When thermal ALD of Ru on Ru(10-11) from Ru(C6H6)(chd), then O3 (doses: 10 Pa for 2 s then 100 Pa for 10 s, with 5 s purges, chd: 1,3-cyclohexadiene) is calculated with a mean-field microkinetic model on optB88-vdW//rev-vdW-DF2 (worse than guessing on published processes) (remark: this model missed its lab check; the model has no sink for the precursor's carbon, so any that stays limits growth; saturation is unsure, as dense layers rebuild the surface; self-limited growth), the net Ru growth per cycle at 400 °C is 2.1 atoms/nm².